DFT results

According to PBEsol+DMFT, MnP-type VS (010) (6.3-Å-thick slab) has a largest screened d-shell local moment in the paramagnetic phase of 0.636 μB, a max. instantaneous d moment of 1.986 μB and a quasiparticle mass enhancement of 1.653.
According to DFT (PBEsol), trigonal Al₈Zr₃Y (space group P3m1) has a formation energy from the elements of -0.5 eV/atom.
According to r2SCAN meta-GGA, a lead-for-titanium substitution in Cu3Au-type Pt₃Ti (1 of 8 replaced) has a lattice parameter along the a axis of 3.944 Å, an average of the 12 shortest interatomic distances from the doping site of 2.882 Å and a change in average atomic volume of 1.773 %.
According to DFT (PBEsol), a titanium-for-tungsten substitution in 2H-WTe₂ (x_Ti = 5.56%) (remark: doubtful: the moment doesn't fit the electron count, so bands are partly filled on this k-mesh) has a net spin magnetisation per cell of 0.509 μB and a highest spin moment of any atom of 0.161 μB.
According to HSE12, tetragonal Zn₂PAt (110) (space group I4̄2d) (6.3-Å-thick slab) has a calculated E_g^dir of 3.230 eV.
At the LAK level, monoclinic Cu₂Ag₄Fr₂Te₃S (space group Cm) (remark: doubtful: it includes the strain energy of another functional's geometry) shows an enthalpy of mixing ΔH_mix from the C2/m end members FrAg₂CuTe₂ and FrAg₂CuS₂ of 4.980 meV/atom.
According to r2SCAN meta-GGA, tetragonal YLa₂Mg (space group P4mm) has a D(E) averaged from about 0.2 eV below to about 0.2 eV above E_F of 1.257 states/eV per atom and a mean Fermi speed of 2.905 10⁵ m/s.
According to r2SCAN meta-GGA, neutral gadolinium on the palladium site in tetragonal Pd₂GdO₄ (space group I4₁/a) (28-atom supercell) has a D(E) averaged from about 0.4 eV below to about 0.4 eV above E_F of 0.431 states/eV per atom, a spin polarisation of the electronic states near the Fermi level of 17.87 %, a net spin magnetisation per cell of 33.71 μB and a highest spin moment of any atom of 6.917 μB.
At the MACE-MPA-0 (machine-learned potential) level, a neutral missing phosphorus atom (site 1 of 6) in monoclinic Nb₇TaAs₂P₆ (space group Cm) (32-site supercell, all Δμ = 0 relative to the elemental phases) shows a formation enthalpy of 3.4 eV.
At the r2SCAN meta-GGA level, monoclinic Sn₂Pd₄Ca₃ (010) (space group C2/m) (9.0-Å-thick slab) shows a surface energy of 1.0 J/m2.
At the rVV10 level, a neutral missing iron atom in tetragonal Fe₂SSe (space group P4mm) (32-atom supercell) (remark: doubtful) shows an average outward displacement of the defect's nearest neighbors of -0.020 Å and a maximum atomic displacement in the host lattice of 0.061 Å.
According to mBEEF, monoclinic InAg₂Sr₂ (010) (space group C2/c) (12.2-Å-thick slab) has a D(E) averaged from about 0.2 eV below to about 0.2 eV above E_F of 0.697 states/eV per atom.
At the r2SCAN meta-GGA level, orthorhombic NiCo₂VSi₅ (100) (space group Imm2) (5.6-Å-thick slab) shows a workfunction of 4.8 eV.
At the HISS level, tetragonal In₂Nb₅Ta (space group I4/mmm) shows a D(E) averaged from about 0.4 eV below to about 0.4 eV above E_F of 0.422 states/eV per atom and an enthalpy of mixing ΔH_mix from the P4/mmm end members Ta₃In and Nb₃In of -3.589 meV/atom.
At the HSE06+D3 level, rhombohedral Mg₂SeI₂ (space group R3̄m) shows a calculated bandgap of 3.5 eV.
At the r2SCAN meta-GGA level, LiRhS2 (space group P-3m1) shows a bulk modulus B of 76 GPa.
According to DFT (PBEsol), orthorhombic HgCu₂SiSe₂Te₂ (space group Fmm2) has an atomic volume of 25 Å³ per atom.
At the r2SCAN meta-GGA level, a neutral Ag vacancy (site 1 of 5) in PdAg15 (space group P-6m2) (32-atom cell) shows an average outward displacement of the defect's nearest neighbors of -0.017 Å and a maximum atomic displacement in the host lattice of 0.041 Å.
According to DFT (PBEsol), trigonal In₆As₅P (space group P31m) has a formation energy from the elements of -0.2 eV/atom.
At the r2SCAN+D3(BJ) level, a chlorine-for-selenium substitution (site 3 of 4) in orthorhombic Mo₃TaSe₈ (space group Pmm2) (1 of 16 replaced) shows a lattice parameter along the a axis of 3.337 Å, a length of lattice vector b of 12.72 Å, a cell length c of 5.782 Å, an average of the 3 shortest interatomic distances from the doping site of 2.489 Å and a change in average atomic volume of -1.726 %.
According to DFT (PBEsol), tetragonal GaNbHf₂ (space group P4/mmm) has a formation energy from the elements of -0.3 eV/atom.
At the DFT (PBEsol) level, a neutral Cu vacancy (site 3 of 3) in Ti4Cu3Al (space group P4mm) (32-atom cell) shows a D(E) averaged from about 0.4 eV below to about 0.4 eV above E_F of 0.610 states/eV per atom.
At the r2SCAN meta-GGA level, rhombohedral Zr₃Te₂Se (space group R32) shows a formation energy from the elements of -1.2 eV/atom.
According to DFT-LDA, tetragonal Ti₂Ge (001) (space group I4/mmm) (7.1-Å-thick slab) has a workfunction of 3.8 eV.